At the r2SCAN+rVV10 level, the (101) surface of α-cristobalite SiO2 with 4.9 single silanols per nm², after replacing 0.6 OH per nm² with F (cell area 1.63 nm²) shows a number of severed backbonds in the slab cell of 0.0.
At the DD-r2SCAN level, a Ga vacancy defect in monoclinic IGZO (InGaZnO4) (P2/m) (ordered cations, spin moment of 0 μB in the -1 charge state and 1 μB in the -2 charge state, with the -1 state in a metastable geometry) (remark: one charge is never the lowest (negative U); the same atoms are lower as another defect; a lower electronic state was found) shows an offset ΔQ of the potential energy curve minima for charge states -1 and -2 of 3.37 amu^½ Å and a largest single-atom relaxation between charge states -1 and -2 of 0.18 Å.
According to r2SCAN + Landauer transport, Mn at the Σ11 (113)[1-10] symmetric tilt grain boundary in fcc Rh (substituting for Rh, 2.78 solute atoms per nm²) (remark: this method missed its lab check on pure metals' clean boundaries; what a magnetic solute adds depends strongly on the functional; may not be converged) has a RA of the spin-up channel alone of 0.521 fΩ m² and a RA of the spin-down channel alone of 0.620 fΩ m².
At the r2SCAN+rVV10 level, a 5-atom Co cluster on bare ZrN(100) (lowest flat-lying form) (remark: the flat form isn't level) shows a smallest Co-Co separation within the cluster of 2.24 Å, a shortest distance to a surface N atom of 1.89 Å, a Q_Bader of the cluster of -0.90 e, a net Hirshfeld spin moment of the cluster of 8.3 Bohr magnetons and a cluster–support adhesion energy, E_adh (gas-phase cluster fixed in the adsorbed geometry as reference, positive for binding) of 9.52 eV.